Crystal, Case, Functional, Remark, "Apparent activation barrier, referenced to the gas-phase reactant [eV]"
the reaction H2* → 2 H* on Mo(110) precovered with 10.7 F per nm², 1.12 nm² cell, optB88-vdW//rev-vdW-DF2, the same calculation in rev-vdW-DF2 missed its lab check on clean surfaces' barriers; the layer has a lower arrangement that the search missed; any barrier to entering the layer is left out, 0.07